First-principles data

Compound & Symmetry & System & Theory & Unit-cell parameter a [Å] & Unit-cell parameter c [Å] & Mean distance between the dopant and its 6 nearest neighbours [Å] & ΔV/V (per-atom volumes) [%] \\
\hline
Ba3SmInS6 & R-3c & Hg substituting for In, 1 in 4 & DFT (PBEsol) & 11.94 & 13.89 & 2.678 & -0.152 \\